DFT results

Formula  Space group  Functional  Remark  E_f [eV/atom]
ordered Cd0.8Mg0.2Te  I-4m2, no. 119  PET-OMAD-S (machine-learned potential)  -  -0.47
LaCuAl6  P4/mmm, no. 123  GGA-PBEsol  -  -0.28
Ba2Ag2S2Se  C2/m, no. 12  GGA-PBEsol  -  -1.22
BaPdO3  Pm-3m, no. 221  LAK  -  -1.57
Zn2In3  P-3m1, no. 164  WC  -  0.12
BaLaTi2O6  P4/mmm, no. 123  vdW-DF-cx  doubtful: it includes the strain energy of another functional's geometry  -3.56
ScAlCO  R-3m, no. 166  GGA-PBEsol  -  -1.76
Zr5Zn  P-62m, no. 189  GGA-PBEsol  -  -0.03
TaNbCSe2  C2/m  DFT-LDA  doubtful: it includes the strain energy of another functional's geometry  -0.85
CuAl4InO8  R3m, no. 160  SevenNet-0 (machine-learned potential)  -  -2.36
TaNb3V6Al2  R3m, no. 160  r²SCAN  -  -0.16
Si3C  P-3m1, no. 164  DFT-LDA  -  0.29
Ga5Al3N6As2  P3m1, no. 156  WC  doubtful: it includes the strain energy of another functional's geometry  -0.45
SnZn4SSe4  R3m, no. 160  GGA-PBEsol  -  -0.56
Pb5S2Se2Te  R3m, no. 160  SG4  doubtful: it includes the strain energy of another functional's geometry  -0.47
Ba4Pt  P2/m  r²SCAN  -  -0.47
tribarium silicate (Ba3SiO5)  I4/mcm, no. 140  r2SCAN+D3(BJ)  -  -3.22
InGaAl2N4  R3m, no. 160  r2SCAN+rVV10+SOC  -  -0.95
Sr5CdO6  C2/m, no. 12  MACE-MPA-0 (machine-learned potential)  -  -2.57
Ca4Cd2SbAsBi2  Cm, no. 8  DFT-LDA  doubtful: it includes the strain energy of another functional's geometry  -0.80
3R-Ta2CS2  R-3m  HSE06+D3(BJ)  -  -1.15
ordered Sn0.5Si0.125Ge0.375  R3m, no. 160  PET-OMAD-S (machine-learned potential)  -  0.09
Cu5Sn  C2/m, no. 12  PET-OMAD-S (machine-learned potential)  -  0.02
Hg2GeSnBi4  I-4, no. 82  PET-OMAD-S (machine-learned potential)  -  0.18
CsRbCd2As2  P4mm, no. 99  HSE  doubtful: it includes the strain energy of another functional's geometry  -0.48
Pb2SeTe  I-42d  r²SCAN  -  -0.35
In2GaNSb2  P-4m2, no. 115  PET-OMat-S (machine-learned potential)  -  0.14
CaGeO2S  P4mm, no. 99  HSE  doubtful: it includes the strain energy of another functional's geometry  -1.89
Ca2TeH2  I4/mmm, no. 139  GGA-PBEsol  -  -1.04
B3GaP4  P3m1, no. 156  DFT-LDA  -  -0.24
Sn2GeSiO8  Cmmm, no. 65  DFT-LDA  -  -2.21
Sc6InYN8  R3m, no. 160  rev-vdW-DF2  doubtful: it includes the strain energy of another functional's geometry  -1.79